Sr3Sn2O7 in Cmcm
functional: HSE
net spin moment: 0.00 μB/atom

SrSnS2 in P21/m
functional: HSE06+D3
net spin moment: 0.00 μB/atom

GeSbTe2I in P321
functional: r2SCAN+rVV10
net spin moment: 0.00 μB/atom

gillespite (BaFeSi4O10)
functional: r2SCAN+U
remark: the magnetic order is undecided
net spin moment: 0.25 μB/atom

Co5Ni3Pt7 in Cmmm
functional: r²SCAN
remark: the magnetic order is undecided
net spin moment: 1.02 μB/atom

Lu9Zr10N20 in R-3m
functional: r²SCAN
net spin moment: 0.00 μB/atom

ordered PdTe1.5S0.5 in Cm
functional: r2SCAN+rVV10
net spin moment: 0.00 μB/atom

PdCO3 in P-3m1
functional: r2SCAN+rVV10
net spin moment: 0.00 μB/atom

Ta6Ni16Ge3Si4 in I4/mmm
functional: r²SCAN
net spin moment: 0.00 μB/atom

CaCuAl in P-6m2
functional: r²SCAN
net spin moment: 0.00 μB/atom

HfIrAs in P-62m
functional: r²SCAN
net spin moment: 0.00 μB/atom

CaAlC in R-3m
functional: r2SCAN+rVV10
net spin moment: 0.00 μB/atom